1. amorphous-phase InGaZnO4, one Ar atom, at one cell's bottleneck, in a ring of 3 Ga, 2 In and 5 O atoms, centred 1.79 Å from the nearest atom of the undisturbed glass, closest contact Ar to O 2.47 Å: r²SCAN+rVV10 (remark: not checked against measurements; a learned potential made the glass; bonds of the glass change; a lower path may be missing) barrier to permeation (highest point of the easiest path through the glass, relative to the free gas) 4.64 eV, barrier to diffusion (highest point of the easiest path through the glass, relative to the lowest site) 4.16 eV, zero-point correction to the barrier to permeation 0.04 eV
2. glassy SiO_x at x = 1.75 (Si40O70 structural model), one triplet O2 molecule, at one cell's bottleneck, in a ring of 7 Si and 6 O atoms, centred 2.16 Å from the nearest atom of the undisturbed glass, closest contact O to O 2.48 Å: r²SCAN+rVV10 (remark: not checked against measurements; the glass is a bond-switching model; the search can miss sites where the gas takes an electron or reacts) barrier to permeation (highest point of the easiest path through the glass, relative to the free gas) 0.79 eV, barrier to diffusion (highest point of the easiest path through the glass, relative to the lowest site) 1.14 eV, zero-point correction to the barrier to permeation 0.05 eV
3. amorphous Na2Si2O5, one Ar atom, at one cell's bottleneck, in a ring of 2 Na, 5 Si and 7 O atoms, centred 1.3 Å from the nearest atom of the undisturbed glass, closest contact Ar to O 2.60 Å: r²SCAN on r²SCAN+rVV10 geometries (remark: not checked against measurements; a learned potential made the glass; bonds of the glass change) barrier to permeation (highest point of the easiest path through the glass, relative to the free gas) 1.68 eV, barrier to diffusion (highest point of the easiest path through the glass, relative to the lowest site) 1.37 eV
4. amorphous-phase Nb2O5, one Kr atom, at one cell's bottleneck, in a ring of 6 Nb and 6 O atoms, centred 2.06 Å from the nearest atom of the undisturbed glass, closest contact Kr to O 2.77 Å: PBE0-D3(BJ) on r²SCAN+rVV10 geometries (remark: not checked against measurements; a learned potential made the glass; bonds of the glass change) barrier to permeation (highest point of the easiest path through the glass, relative to the free gas) 1.42 eV, barrier to diffusion (highest point of the easiest path through the glass, relative to the lowest site) 1.64 eV
5. amorphous-phase La2Si2O7, one Ar atom, at one cell's bottleneck, in a ring of 3 La, 2 Si and 5 O atoms, centred 1.73 Å from the nearest atom of the undisturbed glass, closest contact Ar to La 2.68 Å: rev-vdW-DF2 on r²SCAN+rVV10 geometries (remark: not checked against measurements; a learned potential made the glass; bonds of the glass change; one of the path's saddles is unconfirmed, so the barrier may be too low) barrier to permeation (highest point of the easiest path through the glass, relative to the free gas) 2.69 eV, barrier to diffusion (highest point of the easiest path through the glass, relative to the lowest site) 1.89 eV
6. amorphous-phase TiSi2O6, one CH4 molecule, at one cell's bottleneck, in a ring of 1 Ti, 5 Si and 6 O atoms, centred 1.81 Å from the nearest atom of the undisturbed glass, closest contact H to O 2.07 Å: r²SCAN on r²SCAN+rVV10 geometries (remark: not checked against measurements; a learned potential made the glass) barrier to permeation (highest point of the easiest path through the glass, relative to the free gas) 2.15 eV, barrier to diffusion (highest point of the easiest path through the glass, relative to the lowest site) 2.20 eV
7. glassy SiO_x at x = 1.5 (Si44O66 structural model), one Ar atom, at one cell's bottleneck, in a ring of 8 Si and 7 O atoms, centred 2.11 Å from the nearest atom of the undisturbed glass, closest contact Ar to O 2.58 Å: rev-vdW-DF2 on r²SCAN+rVV10 geometries (remark: not checked against measurements; the glass is a bond-switching model) barrier to permeation (highest point of the easiest path through the glass, relative to the free gas) 1.23 eV, barrier to diffusion (highest point of the easiest path through the glass, relative to the lowest site) 1.42 eV
8. amorphous-phase Al2SiO5, one Ne atom, at one cell's bottleneck, in a ring of 4 Al, 2 Si and 6 O atoms, centred 1.86 Å from the nearest atom of the undisturbed glass, closest contact Ne to O 2.25 Å: PBE0-D3(BJ) on r²SCAN+rVV10 geometries (remark: not checked against measurements; a learned potential made the glass) barrier to permeation (highest point of the easiest path through the glass, relative to the free gas) 1.77 eV, barrier to diffusion (highest point of the easiest path through the glass, relative to the lowest site) 1.76 eV
9. amorphous-phase Al2O3, one triplet O2 molecule, at one cell's bottleneck, centred 1.2 Å from the nearest atom of the undisturbed glass, closest contact O to Al 2.02 Å: PBE0-D3(BJ) on r²SCAN+rVV10 geometries (remark: not checked against measurements; a learned potential made the glass; bonds of the glass change; the search can miss sites where the gas takes an electron or reacts; for the intact gas, which may also react with the glass; what the saddle joins is unconfirmed; the barrier is only a lower bound for its path; the gas is partly an ion, which semilocal DFT favours; some of the gas's spin passes to the glass; a lower path may be missing) barrier to permeation (highest point of the easiest path through the glass, relative to the free gas) 4.94 eV, barrier to diffusion (highest point of the easiest path through the glass, relative to the lowest site) 3.57 eV
10. amorphous-phase ZrSiO4, one Ne atom, at one cell's bottleneck, in a ring of 5 Zr and 5 O atoms, centred 1.6 Å from the nearest atom of the undisturbed glass, closest contact Ne to O 2.31 Å: r²SCAN+rVV10 (remark: not checked against measurements; a learned potential made the glass; bonds of the glass change) barrier to permeation (highest point of the easiest path through the glass, relative to the free gas) 0.72 eV, barrier to diffusion (highest point of the easiest path through the glass, relative to the lowest site) 0.89 eV, zero-point correction to the barrier to permeation 0.03 eV
11. amorphous-phase AlN, one Ar atom, at one cell's bottleneck, in a ring of 6 Al and 6 N atoms, centred 1.68 Å from the nearest atom of the undisturbed glass, closest contact Ar to N 2.36 Å: rev-vdW-DF2 on r²SCAN+rVV10 geometries (remark: not checked against measurements; a learned potential made the glass; bonds of the glass change; a lower path may be missing) barrier to permeation (highest point of the easiest path through the glass, relative to the free gas) 7.36 eV, barrier to diffusion (highest point of the easiest path through the glass, relative to the lowest site) 4.03 eV
12. amorphous-phase SnO2, one H2 molecule, at one cell's bottleneck, in a ring of 4 Sn and 4 O atoms, centred 1.57 Å from the nearest atom of the undisturbed glass, closest contact H to O 1.82 Å: rev-vdW-DF2 on r²SCAN+rVV10 geometries (remark: not checked against measurements; a learned potential made the glass; bonds of the glass change; for the intact gas, which may also react with the glass) barrier to permeation (highest point of the easiest path through the glass, relative to the free gas) 2.04 eV, barrier to diffusion (highest point of the easiest path through the glass, relative to the lowest site) 1.57 eV
13. amorphous ZrO2, one triplet O2 molecule, at one cell's bottleneck, in a ring of 4 Zr and 4 O atoms, centred 1.69 Å from the nearest atom of the undisturbed glass, closest contact O to O 2.18 Å: r²SCAN on r²SCAN+rVV10 geometries (remark: not checked against measurements; a learned potential made the glass; bonds of the glass change; the search can miss sites where the gas takes an electron or reacts; for the intact gas, which may also react with the glass; the gas is partly an ion, which semilocal DFT favours; some of the gas's spin passes to the glass; a lower path may be missing) barrier to permeation (highest point of the easiest path through the glass, relative to the free gas) 4.37 eV, barrier to diffusion (highest point of the easiest path through the glass, relative to the lowest site) 3.24 eV
14. amorphous-phase Zr2Al2O7, one Kr atom, at one cell's bottleneck, centred 1.01 Å from the nearest atom of the undisturbed glass, closest contact Kr to O 2.64 Å: rev-vdW-DF2 on r²SCAN+rVV10 geometries (remark: not checked against measurements; a learned potential made the glass; bonds of the glass change; the gas only turns or shifts at the saddle; the barrier is only a lower bound for its path; a lower path may be missing) barrier to permeation (highest point of the easiest path through the glass, relative to the free gas) 6.34 eV, barrier to diffusion (highest point of the easiest path through the glass, relative to the lowest site) 4.45 eV
15. amorphous-phase GeSe2, one CO2 molecule, at one cell's bottleneck, centred 1.75 Å from the nearest atom of the undisturbed glass, closest contact C to Se 2.99 Å: r²SCAN on r²SCAN+rVV10 geometries (remark: not checked against measurements; a learned potential made the glass; counted from a lower form of the glass) barrier to permeation (highest point of the easiest path through the glass, relative to the free gas) 1.18 eV, barrier to diffusion (highest point of the easiest path through the glass, relative to the lowest site) 1.33 eV
16. amorphous-phase Sc2O3, one N2 molecule, at one cell's bottleneck, in a ring of 4 Sc and 4 O atoms, centred 1.6 Å from the nearest atom of the undisturbed glass, closest contact N to O 2.10 Å: rev-vdW-DF2 on r²SCAN+rVV10 geometries (remark: not checked against measurements; a learned potential made the glass; bonds of the glass change; for the intact gas, which may also react with the glass; a lower path may be missing) barrier to permeation (highest point of the easiest path through the glass, relative to the free gas) 5.39 eV, barrier to diffusion (highest point of the easiest path through the glass, relative to the lowest site) 3.22 eV
17. amorphous As2Se3, one NH3 molecule: r²SCAN+rVV10 (remark: not checked against measurements; a learned potential made the glass; in some cells one of the path's saddles is unconfirmed, so the barrier may be too low, or a lower path may be missing) barrier to permeation (highest point of the easiest path through the glass, relative to the free gas, median over 5 cells) 0.39 eV, barrier to permeation with zero-point energy (highest point of the easiest path through the glass, relative to the free gas, median over 5 cells) 0.45 eV
18. amorphous-phase GeS2, one triplet O2 molecule, at one cell's bottleneck, centred 2.51 Å from the nearest atom of the undisturbed glass, closest contact O to S 3.06 Å: r²SCAN+rVV10 (remark: not checked against measurements; a learned potential made the glass; the search can miss sites where the gas takes an electron or reacts) barrier to permeation (highest point of the easiest path through the glass, relative to the free gas) 0.29 eV, barrier to diffusion (highest point of the easiest path through the glass, relative to the lowest site) 0.47 eV, zero-point correction to the barrier to permeation 0.03 eV
19. bond-switching model of amorphous SiO2 at normal density, one HCl molecule: r²SCAN+rVV10 (remark: not checked against measurements; the glass is a bond-switching model; in some cells the gas only turns or shifts at the saddle, or the top is approximate, as no saddle converged) barrier to permeation (highest point of the easiest path through the glass, relative to the free gas, median over 5 cells) 1.00 eV, barrier to permeation with zero-point energy (highest point of the easiest path through the glass, relative to the free gas, median over 5 cells) 1.07 eV, barrier to diffusion (highest point of the easiest path through the glass, relative to the lowest site, median over 5 cells) 1.40 eV, barrier to diffusion with zero-point energy (highest point of the easiest path through the glass, relative to the lowest site, median over 5 cells) 1.41 eV
20. amorphous-phase CaMgSi2O6, one triplet O2 molecule, at one cell's bottleneck, in a ring of 1 Ca, 5 Si and 6 O atoms, centred 1.24 Å from the nearest atom of the undisturbed glass, closest contact O to Ca 2.34 Å: PBE0-D3(BJ) on r²SCAN+rVV10 geometries (remark: not checked against measurements; a learned potential made the glass; bonds of the glass change; the search can miss sites where the gas takes an electron or reacts; a lower path may be missing) barrier to permeation (highest point of the easiest path through the glass, relative to the free gas) 2.65 eV, barrier to diffusion (highest point of the easiest path through the glass, relative to the lowest site) 2.16 eV
21. amorphous-phase Y2Si2O7, one H2O molecule, at one cell's bottleneck, centred 1.05 Å from the nearest atom of the undisturbed glass, closest contact H to O 1.55 Å: PBE0-D3(BJ) on r²SCAN+rVV10 geometries (remark: not checked against measurements; a learned potential made the glass; bonds of the glass change; for the intact gas, which may also react with the glass; what the saddle joins is unconfirmed; the barrier is only a lower bound for its path; a lower path may be missing) barrier to permeation (highest point of the easiest path through the glass, relative to the free gas) 1.27 eV, barrier to diffusion (highest point of the easiest path through the glass, relative to the lowest site) 2.36 eV